DFT results

(11-20) rhombohedral silver aluminium telluride surface (R-3m), d_slab = 8.2 Å | DFT (PBE) | electron affinity: 3.40 eV
(10-10) hexagonal InGa2P3 surface (P6_3mc), d_slab = 10.2 Å | r2SCAN meta-GGA | electron affinity: 3.90 eV
gallium(III) antimonide, (110)-oriented film, t ≈ 13 Å, outermost Sb atoms replaced with As | DFT (PBE) | electron affinity: 4.18 eV
(11-20) rhombohedral elemental bismuth surface (R-3m), d_slab = 6.9 Å | DFT-LDA | electron affinity: 4.39 eV
Al4PN3, nanosheet | RPBE | electron affinity: 3.18 eV
LiF (Fm-3m), (001) surface, 10.0 Å film | PBE+D3(BJ) | electron affinity: 0.80 eV; vs expt.: LiF (Fm-3m): electron affinity 1 eV (nanostructure, 15 nm nanocrystalline film on Si(001), not epitaxial, (e)
LiScTe4 (P21/c), (001) surface, 10.4 Å film | DFT (PBE) | electron affinity: 4.35 eV
(11-20) trigonal Al2PSb surface (P3m1), d_slab = 10.2 Å | HSE06@PBE | electron affinity: 3.69 eV
tetragonal SrBiS2F (P4/nmm), nanosheet, 1L | vdW-DF | electron affinity: 4.33 eV
(100) tetragonal GaNO4 surface (I-4), d_slab = 9.1 Å | DFT-LDA | electron affinity: 4.92 eV
(010) orthorhombic indium sesquioxide surface (Pbcn), d_slab = 5.5 Å | r2SCAN meta-GGA | electron affinity: 5.41 eV; vs expt.: In2O3 (Ia-3): electron affinity 4.5 eV
triclinic diarsenic trisulfide (P-1), nanosheet, thickness of 2 layers | DFT-LDA | electron affinity: 3.63 eV
CuPt-ordered Ga2PAs (R3m), (11-20) surface, 6.0 Å film | WC | electron affinity: 4.87 eV
rutile TiO2 (P42/mnm), (100) surface, 9.2 Å film | DFT (PBEsol) | electron affinity: 5.31 eV; vs expt.: TiO2 (rutile, P42/mnm): electron affinity 4 eV (single crystal, vacuum-reduced n-type, derived using Au work function 4.9 eV, Au Schottky barrier height)
K2BiSbTe4 (C2/m), (010) surface, 11.2 Å film | DFT (PBEsol) | electron affinity: 3.45 eV
(100) tetragonal Cd2ZnTe3 surface (I-4m2), d_slab = 6.7 Å | revPBE+D3(BJ) | electron affinity: 3.33 eV
AgInGe2O6 (R-3), (11-20) surface, 5.2 Å film | AM05 | electron affinity: 4.64 eV
WMo2S6, neutral vacancy on the S sublattice (V(S)) in a sheet, supercell of 36 atoms | rev-vdW-DF2 | electron affinity: 4.80 eV
LiBC5 (Amm2), (010) surface, 7.6 Å film | DFT (PBE) | electron affinity: 4.64 eV
(100) orthorhombic GaAlAs2 surface (Pmn2_1), d_slab = 12.2 Å | HSE06@PBE | electron affinity: 3.89 eV
(11-20) rhombohedral YAlN2 surface (R-3m), d_slab = 9.6 Å | BLYP | electron affinity: 1.56 eV
InGaNAs, (11-20)-oriented film, thickness t ≈ 7 Å (ordered-cell indices), Sb substitution at the outermost As sites | HSEsol | electron affinity: 4.35 eV
monoclinic In5GaSe6 (Cm), nanosheet, thickness of 2 layers | PBE+D3 (remark: doubtful) | electron affinity: 4.54 eV
(100) θ-aluminium oxide surface (C2/m), d_slab = 17.4 Å | HSE06@PBE | electron affinity: 2.17 eV; vs expt.: Al2O3 (phase not stated): electron affinity 1 eV